Computed values

[r2SCAN+rVV10] SrSiF6 (R-3m): bulk modulus = 78 GPa
[r2SCAN+U] In7GaV8O28 (C2): bulk modulus = 138 GPa
[r2SCAN+rVV10] Fe5Ni7 (C2/m): bulk modulus = 203 GPa
[r2SCAN] Hf4NiBi2 (I4/mcm): bulk modulus = 89 GPa
[r2SCAN] La3YTi4O14 (R-3m): bulk modulus = 192 GPa
[r2SCAN+rVV10] MgBeSi2P4 (I-42m): bulk modulus = 91 GPa
[r2SCAN] Sc8CoZn2 (C2/m): bulk modulus = 68 GPa
[r2SCAN+rVV10] LaRhZn (Pnma): bulk modulus = 92 GPa
[r2SCAN] Ti6Pt7Al16 (Fm-3m): bulk modulus = 153 GPa
[r2SCAN+rVV10] Ca2In (Pnma): bulk modulus = 31 GPa
[r2SCAN] TcCo2Ga8 (Cmmm): bulk modulus = 111 GPa
[r2SCAN+rVV10] face-centered cubic Sr: bulk modulus = 12 GPa; vs measured: bulk modulus 11.6 GPa (fcc)